Simulation summary

## Al7As5Sb2 [No. 160], at 6 GPa
HISS results
calculated smallest direct gap: 1.929 eV

## hexagonal La2O3 [P-3m1], +2.4% biaxial strain in the (10-10) plane
r²SCAN results
unit-cell parameter c: 6.268 Å
density: 6.465 g/cc
average nearest-neighbour interatomic distance: 2.417 Å
min. La–1NN distance: 2.365 Å
longest La bond length in the first coordination shell: 2.817 Å
lattice strain Δd/d0 of the (10-10) planes: -2.551 %
experiment: unstrained La2O3 (hexagonal A-type, P-3m1): a = 3.938, c = 6.128 Å; unstrained La2O3 (hexagonal, P-3m1): density 6.565 g/cm³

## Ti3VCN3 [No. 99]
PBEsol results
bulk modulus K: 300 GPa

## CsYO2 [No. 166]
PBEsol results
ΔEf: -2.76 eV atom⁻¹

## InGaAl2N4 [Cm]
HSE06 results
atomic volume: 11.8 Å^3/atom

## Ga4AlN4As [I-4m2], at 20 GPa
r²SCAN+SOC results
atomic volume: 11.7 Å^3/atom

## RuIr2Cu [No. 123]
PET-OMat-S (machine-learned potential) results
G_VRH: 140.6 GPa
VRH-averaged elastic modulus E: 356.4 GPa
C11: 514.1 GPa
C12: 119.0 GPa
C13: 186.5 GPa
C33: 320.6 GPa

## Mg2HfZn3 [P4/mmm]
r²SCAN results
atomic volume: 17.3 Å^3/atom

## Pb4SSe2Te [No. 160], at 3 GPa
r²SCAN results
remark: without LO-TO splitting
ω_max(Γ): 211 cm⁻¹

## ditantalum silicide (Ta2Si) [No. 140], -2.4% biaxial strain in the (110) plane
OFR2 results
atomic volume: 15.4 Å^3/atom

## MoSi5C6 [No. 156]
LDA results
ΔEf: -0.07 eV atom⁻¹

## Rh6CuNiAl4 [No. 139]
PBEsol results
density of states within about 0.4 eV of the Fermi energy: 0.710 states/eV per atom
spin polarisation near the Fermi level: -26.27 %
G_VRH: 101.8 GPa
VRH-averaged elastic modulus E: 264.2 GPa
highest Gamma-point phonon wavenumber of the calculated cell: 372.3 cm⁻¹
largest atomic spin magnetic moment: 0.909 μ_B